Simulation summary

Calculations on Li₂Si₂O₅ (space group Pbcn, No. 60) with r2SCAN meta-GGA yield a crystallographic density Dx of 2.51 g/cc, an energy above the lowest-energy combination of other phases of 2 meV per atom and a cohesive energy of the solid of 5.80 eV per atom. As measured, Li2Si2O5 (phase not stated) has a density of 2.45 g/cm³ (single crystal).